DFT results

[r2SCAN meta-GGA] Sn5SSe2Te2 (R3m, No. 160): crystallographic density Dx = 5.918 g/cm³, average distance from each atom to its closest neighbor = 2.936 Å, a-axis lattice constant = 4.315 Å, c = 54.22 Å, average distance from the Sn site to its 6 nearest neighbors = 3.087 Å
[DFT (PBEsol)] BaSrBi10 (C2/m, No. 12): crystallographic density Dx = 9.780 g/cm³, average distance from each atom to its closest neighbor = 3.223 Å, a-axis lattice constant = 8.666 Å, lattice constant b = 11.10 Å, c = 8.601 Å, angle between the a and c axes of the conventional cell = 108.2 deg
[DFT (PBEsol)] MgMnNi2C (P4/mmm, No. 123) (remark: not the ground state): crystallographic density Dx = 6.354 g/cm³, average distance from each atom to its closest neighbor = 2.047 Å, a-axis lattice constant = 3.815 Å, c = 3.746 Å, average distance from the Mn site to its 2 nearest neighbors = 1.873 Å
[r2SCAN meta-GGA] HfNbGaC (P-3m1, No. 164): crystallographic density Dx = 9.576 g/cm³, average distance from each atom to its closest neighbor = 2.380 Å, a-axis lattice constant = 3.208 Å, c = 13.74 Å, average distance from the Ga site to its 12 nearest neighbors = 3.045 Å
[r2SCAN meta-GGA] Cu2SnSSe2 (Cmc2_1, No. 36): crystallographic density Dx = 5.442 g/cm³, average distance from each atom to its closest neighbor = 2.363 Å, a-axis lattice constant = 11.88 Å, lattice constant b = 6.839 Å, c = 6.547 Å, average distance from the Cu site to its 4 nearest neighbors = 2.386 Å
[r2SCAN meta-GGA] rock-salt AlN, -1.2% isotropic strain within the (001) plane: crystallographic density Dx = 4.196 g/cm³, average distance from each atom to its closest neighbor = 1.995 Å, min. N–1NN distance = 1.995 Å, longest center-to-vertex distance in the N coordination polyhedron = 2.038 Å, ε⊥ (normal to the (001) plane) = 0.965 %; vs observed: unstrained AlN (P63mc): density 3.255 g/cm³ (ceramic, 98-99.8% purity)
[HSE06 hybrid DFT] BaSrCa2O2Se2 (P3m1, No. 156): crystallographic density Dx = 3.908 g/cm³, average distance from each atom to its closest neighbor = 2.422 Å, a-axis lattice constant = 4.268 Å, c = 13.34 Å, average distance from the Se site to its 3 nearest neighbors = 2.809 Å
[r2SCAN meta-GGA] CaRhP (P-6m2): crystallographic density Dx = 4.951 g/cm³, average distance from each atom to its closest neighbor = 2.570 Å, a-axis lattice constant = 3.959 Å, c = 4.299 Å, average distance from the Rh site to its 3 nearest neighbors = 2.286 Å
[r2SCAN meta-GGA] Ta3RuCN3 (Pm, No. 6): crystallographic density Dx = 13.33 g/cm³, average distance from each atom to its closest neighbor = 2.138 Å, a-axis lattice constant = 5.245 Å, lattice constant b = 2.929 Å, c = 5.673 Å, angle between the a and c axes of the conventional cell = 93.78 deg
[r2SCAN meta-GGA] CuPdNi2Ge2 (P4mm, No. 99): crystallographic density Dx = 8.951 g/cm³, average distance from each atom to its closest neighbor = 2.395 Å, a-axis lattice constant = 3.670 Å, c = 5.958 Å, average distance from the Cu site to its 13 nearest neighbors = 2.824 Å
[r2SCAN+D3(BJ)] ZrTi2S3Se3 (P3m1): crystallographic density Dx = 4.445 g/cm³, average distance from each atom to its closest neighbor = 2.526 Å, a-axis lattice constant = 3.560 Å, c = 17.70 Å, average distance from the Ti site to its 6 nearest neighbors = 2.478 Å
[r2SCAN meta-GGA] CsK2Bi (Immm, No. 71): crystallographic density Dx = 4.110 g/cm³, average distance from each atom to its closest neighbor = 3.805 Å, a-axis lattice constant = 6.213 Å, lattice constant b = 6.215 Å, c = 8.790 Å, average distance from the K site to its 6 nearest neighbors = 3.806 Å
[DFT (PBEsol)] BaAgIn6 (P4/mmm): crystallographic density Dx = 7.196 g/cm³, average distance from each atom to its closest neighbor = 2.958 Å, a-axis lattice constant = 4.934 Å, c = 8.854 Å, average distance from the In site to its 5 nearest neighbors = 2.905 Å
[r2SCAN+D3(BJ)] K2ThI2Br4 (C2/m, No. 12): crystallographic density Dx = 3.779 g/cm³, average distance from each atom to its closest neighbor = 2.995 Å, a-axis lattice constant = 8.307 Å, lattice constant b = 14.00 Å, c = 6.692 Å, angle between the a and c axes of the conventional cell = 93.89 deg
[r2SCAN meta-GGA] PbTe (P2_1/m, No. 11), at 1.5 GPa: crystallographic density Dx = 8.239 g/cm³, average distance from each atom to its closest neighbor = 3.231 Å, average distance from the Te site to its 5 nearest neighbors = 3.231 Å; vs observed: PbTe (cubic, Fm-3m) at ambient pressure: density 8219 kg/m³, or 8.219 g/cm³ (300 K)
[DFT (PBEsol)] Hg2TeSe (P-4m2): crystallographic density Dx = 7.980 g/cm³, average distance from each atom to its closest neighbor = 2.711 Å, mean interatomic distance between tellurium and its 4 nearest neighbouring atoms = 2.796 Å, mean interatomic distance between selenium and its 4 nearest neighbouring atoms = 2.683 Å